## GaP(100) grown on ZnSnP2(100), coincidence cell 3
r²SCAN+rVV10 results
remark: not checked against measurements
valence offset (film less substrate): -0.22 eV
conduction offset (film less substrate): 0.27 eV

## F-43m AlAs(110) on Cmc21 Ag2GeS3(100)
r²SCAN+rVV10 with HSE06 band edges results
valence offset (film less substrate): 0.58 eV
conduction offset (film less substrate): 0.94 eV

## CuInTe2(110) grown on AgGaTe2(110)
r²SCAN+rVV10 with HSE06 band edges results
remark: not checked against measurements
valence offset (film less substrate): 0.12 eV
conduction offset (film less substrate): -0.10 eV

## YTaO4(001) grown on CaTiO3(010)
r²SCAN+rVV10 with HSE06 band edges results
valence offset (film less substrate): -0.10 eV
conduction offset (film less substrate): 1.61 eV

## LiCoO2(10-14) grown on Ca3WO6(001)
r²SCAN+rVV10 with HSE06 band edges results
valence offset (film less substrate): 1.04 eV
conduction offset (film less substrate): 0.68 eV

## CuInS2(110) grown on Ge(110)
HSE results
remark: not checked against measurements
valence offset (film less substrate): -1.00 eV
conduction offset (film less substrate): -0.52 eV

## MgMoO4(010) grown on Al2TiO5(010)
r²SCAN+rVV10 with HSE06 band edges results
valence offset (film less substrate): 0.46 eV
conduction offset (film less substrate): 0.85 eV

## BeTe(110) grown on CuBr(110)
r²SCAN+rVV10 results
remark: not checked against measurements
valence offset (film less substrate): 0.01 eV
conduction offset (film less substrate): 1.18 eV

## Mg3P2(100) grown on InGaO3(11-20)
r²SCAN+rVV10 with HSE06 band edges results
valence offset (film less substrate): 2.95 eV
conduction offset (film less substrate): 1.88 eV

## WO3(001) grown on Ta3N5(110)
r²SCAN+rVV10 with HSE06 band edges results
valence offset (film less substrate): -1.90 eV
conduction offset (film less substrate): -2.47 eV

## CaO2(001) grown on ZnP2(001)
r²SCAN+rVV10 with HSE06 band edges results
valence offset (film less substrate): -1.67 eV
conduction offset (film less substrate): 1.31 eV

## Y3GaO6(110) grown on ZnF2(101)
r²SCAN+rVV10 with HSE06 band edges results
valence offset (film less substrate): 2.30 eV
conduction offset (film less substrate): 1.59 eV

## Cmc21 SrBi2Ta2O9(100) on P-3m1 BaMg2As2(0001)
r²SCAN+rVV10 with HSE06 band edges results
valence offset (film less substrate): -2.41 eV
conduction offset (film less substrate): -0.25 eV

## R-3m YOF(0001) on P-3m1 HfS2(0001)
r²SCAN+rVV10 with HSE06 band edges results
valence offset (film less substrate): -0.53 eV
conduction offset (film less substrate): 4.28 eV

## BaB2Se6(001) grown on Pb2O3(100)
r²SCAN+rVV10 with HSE06 band edges results
valence offset (film less substrate): 0.04 eV
conduction offset (film less substrate): 0.64 eV

## rhombohedral MoS2(0001) grown on Na2O(110)
r²SCAN+rVV10 with HSE06 band edges results
valence offset (film less substrate): 0.26 eV
conduction offset (film less substrate): -1.92 eV

## InP(100) grown on InGaAs2(001) [zincblende (100)], coincidence cell 4
r²SCAN+rVV10 with dielectric-dependent hybrid r²SCAN band edges results
remark: not checked against measurements
valence offset (film less substrate): -0.50 eV
conduction offset (film less substrate): 0.45 eV

## C2/c V2Se9(110) on Amm2 BaTiO3(100)
r²SCAN+rVV10 with HSE06 band edges results
valence offset (film less substrate): 1.30 eV
conduction offset (film less substrate): -0.68 eV

## P4/nmm LaCuOS(001) on P63/mmc SrCuAs(10-10)
r²SCAN+rVV10 with HSE06 band edges results
valence offset (film less substrate): -1.12 eV
conduction offset (film less substrate): 1.21 eV

## La2O2Te(103) grown on CsN3(112)
r²SCAN+rVV10 with HSE06 band edges results
valence offset (film less substrate): 2.58 eV
conduction offset (film less substrate): -0.21 eV

## CdSnP2(110) grown on CdGeAs2(110)
r²SCAN+rVV10 with dielectric-dependent hybrid r²SCAN band edges results
remark: not checked against measurements
valence offset (film less substrate): -0.37 eV
conduction offset (film less substrate): 0.47 eV

## R3m MoS2(0001) on F-43m CdSe(111)A
r²SCAN+rVV10 with HSE06 band edges results
valence offset (film less substrate): -0.44 eV
conduction offset (film less substrate): -0.42 eV

## rhombohedral MoS2(0001) grown on ZnTe(111)B
r²SCAN+rVV10 with HSE06 band edges results
valence offset (film less substrate): -0.93 eV
conduction offset (film less substrate): -1.55 eV

## ZnGeAs2(100) grown on AlInP2(001) [zincblende (100)], coincidence cell 3
r²SCAN+rVV10 with dielectric-dependent hybrid r²SCAN band edges results
remark: not checked against measurements
valence offset (film less substrate): 0.85 eV
conduction offset (film less substrate): -0.55 eV

## I4/mmm Li2CN2(101) on P212121 BaGeO3(001)
r²SCAN+rVV10 with HSE06 band edges results
valence offset (film less substrate): 2.29 eV
conduction offset (film less substrate): 1.70 eV

## F-43m BeTe(110) on P63mc InN(11-20)
r²SCAN+rVV10 with HSE06 band edges results
valence offset (film less substrate): 0.43 eV
conduction offset (film less substrate): 2.13 eV

## P4/nmm SrHCl(001) on Fm-3m CdO(100)
r²SCAN+rVV10 with HSE06 band edges results
valence offset (film less substrate): -0.96 eV
conduction offset (film less substrate): 3.20 eV

## CuInSe2(103) grown on CuGaSe2(103), coincidence cell 3
r²SCAN+rVV10 with dielectric-dependent hybrid r²SCAN band edges results
remark: not checked against measurements
valence offset (film less substrate): -0.05 eV
conduction offset (film less substrate): -0.60 eV

## R-3 ZnPdF6(0001) on P63/mmc WSe2(0001)
r²SCAN+rVV10 with HSE06 band edges results
valence offset (film less substrate): -3.40 eV
conduction offset (film less substrate): -0.92 eV

## Ba2TiO4(001) grown on Ge2Sb2Te5(0001)
r²SCAN+rVV10 with HSE06 band edges results
valence offset (film less substrate): -1.34 eV
conduction offset (film less substrate): 4.10 eV

## Pn-3m Ag2O(100) on Pnma BaCl2(100)
r²SCAN+rVV10 with HSE06 band edges results
valence offset (film less substrate): 2.08 eV
conduction offset (film less substrate): -3.14 eV

## Cm AlGa3N4(010) [wurtzite (11-20)] on P63mc InN(10-10)
r²SCAN+rVV10 with HSE06 band edges results
valence offset (film less substrate): -0.92 eV
conduction offset (film less substrate): 2.13 eV